## Na2TcI6 (space group R-3), Te substituting for I, 1 in 24
r2SCAN results
remark: doubtful: it includes the strain energy of another functional's geometry
ΔE<sub>sub</sub>: 0.68 eV

## Al<sub>6</sub>RuSi<sub>2</sub> (space group P-62m), (10-10) surface plane, 5.8 Å thick
r2SCAN+SOC results
surface energy per unit area: 0.91 J m-2

## dibarium trisilicate (space group P2<sub>1</sub>/c), (100) surface plane, 12.4 Å thick
r2SCAN+D4 results
remark: doubtful: it includes the strain energy of another functional's geometry
surface energy per unit area: 0.76 J m-2

## Ni3Cu4 (space group C2/m), (001) surface, 5.2 Å film
r2SCAN results
mean distance to the closest neighbouring atom: 2.372 Å
distance between the top and bottom atomic planes of the slab: 4.559 Å
minimum atomic pair distance r<sub>min</sub>: 2.333 Å